Calculations on a single Nb adatom on TiN(111) with 1 ML of O occupying the sites of the next N layer with r2SCAN+rVV10 (remark: an idealized termination) yield a shortest interatomic distance to O at the top of the lowest hopping barrier of 1.99 Å, a transition-state height above the clean surface's topmost atom, for the lowest-barrier hop of 1.35 Å, a Bader charge at the saddle point for the most favorable hop of 1.45 e and a magnitude of the adatom's Hirshfeld magnetic moment (spin only) at the easiest hop's transition state of 2.30 Bohr magnetons.
With r2SCAN+rVV10, we obtain for Na adatom on clean anatase-TiO2(101), single-adatom limit a shortest interatomic distance to O at the top of the lowest hopping barrier of 2.16 Å, a transition-state height above the clean surface's topmost atom, for the lowest-barrier hop of 1.44 Å, a Bader charge at the saddle point for the most favorable hop of 0.93 e and a magnitude of the adatom's Hirshfeld magnetic moment (spin only) at the easiest hop's transition state of 0.00 Bohr magnetons.